Task: estimate the r2SCAN+rVV10 result for a neutral P atom on N's site in N-adatom 2×2 surface of GaN(0001), covered with H (1.05 nm² slab cell) (remark: this method missed its lab check).
Answer: E_seg(L6→adatom), negative for favourable segregation -2.34 eV, segregation energy from the 6th to the 2nd atomic layer, negative if favorable -3.17 eV and layer-6-to-layer-4 segregation energy, negative values favour segregation -0.25 eV

Q: What does HSE06-D3(BJ)//r2SCAN+rVV10 give for a neutral Sb atom on N's site in H-covered AlN(0001)-2×2 with N adatoms (periodic cell with a 1.00 nm² cross section) (remark: r2SCAN+rVV10 missed its lab check; includes a rearrangement of the surface)?
A: The segregation energy from the sixth atomic layer to an adatom's place (negative if favourable) is -7.23 eV, the segregation energy from the sixth atomic layer to the second atomic layer (negative if favourable) is -7.38 eV and the segregation energy from the sixth atomic layer to the fourth atomic layer (negative if favourable) is -0.73 eV.

Task: estimate the RPBE//r2SCAN+rVV10 result for a neutral Bi atom on Si's site in clean Si(111)-(2×2) adatom reconstruction (1.54 nm² slab cell) (remark: r2SCAN+rVV10 missed its lab check; the reference's carrier lies at the surface, so it depends on that one's depth).
Answer: E_seg(L6→adatom), negative for favourable segregation -2.32 eV, layer-6-to-top-layer segregation energy at an adatom-bearing site, negative if favourable -1.46 eV, segregation energy from the sixth atomic layer to the top atomic layer (a threefold site), negative if favourable -1.98 eV, segregation energy from the 6th to the 2nd atomic layer, negative if favorable -0.83 eV and segregation energy from the sixth atomic layer to the third atomic layer, negative if favourable -0.50 eV